Calculated properties

monoclinic Ti2Mn4Ge3C3 (C2/c) by DFT (r2SCAN) → principal component of the electric field gradient at the titanium site -0.87 ×10²¹ V/m², titanium electric field gradient (EFG) asymmetry parameter 0.76, absolute value of eQV_zz/h at the titanium nucleus 5.21 MHz, highest zero-field quadrupole resonance frequency of the Ti nuclei 1.05 MHz
triclinic C12H20N4O12P4 (P-1) by r2SCAN+rVV10 → elastic stiffness constant C45 -2.5 GPa, elastic stiffness constant C46 0.5 GPa, elastic stiffness constant C56 -5.7 GPa
AgMnTeO6 (P-31c) by DFT (r2SCAN) → d ln μ/d ln V of the magnetic moment μ 0.11, K 111 GPa
monoclinic LiMnP2S6 (C2/c) by r2SCAN+rVV10 → calculated minimum direct energy gap 0.42 eV
monoclinic Li2FeO3 (C2) by r2SCAN+U shifted to the HSE06 gap → n(0) 2.47, high-frequency dielectric constant 6.09, RI at 589 nm 2.99, birefringence in the long-wavelength limit 0.134, birefringence (λ = 589 nm) 0.065, direct absorption edge (α = 1 μm⁻¹) 2.20 eV
rhombohedral HgCoF2 (R-3m) by r2SCAN+U+rVV10 → net magnetic moment μ 0.8 Bohr magnetons per atom
monoclinic Sc5SnTe5 (C2/m) by r2SCAN+rVV10 → formation energy from the elements -1.3 eV per atom
tetragonal Sc5Rh4Cu (P4/mmm) by DFT (r2SCAN) → hyperbolic window width 0.00 eV, average interband dielectric loss factor ε″ over the 800–2500 nm band 40
orthorhombic HfTaNb6 (Amm2) by DFT (r2SCAN) → first-neighbor distance r(Nb–Nb) 2.80 Å, nearest-neighbour Hf–Nb distance 2.88 Å, nearest-neighbour Ta–Nb distance 2.88 Å
orthorhombic Sr2La2Cu3FeO10 (Pbam) by r2SCAN+U → volume per atom 13 Å3/atom
BaSrIn2 (P4/mmm) by DFT (r2SCAN) → ε″ (interband, 0.5 eV) 28, ε″ (interband, 0.75 eV) 27, ε″ (interband, 1 eV) 22, ε″ (interband, 1.25 eV) 20, ε″ (interband, 1.5 eV) 17, ε″ (interband, 2 eV) 14
monoclinic Ba3Au3Sn (C2/m) by DFT (r2SCAN) → mean Bader charge on barium atoms 1.23 e, mean Bader charge on gold atoms -1.17 e, mean Bader charge on tin atoms -0.18 e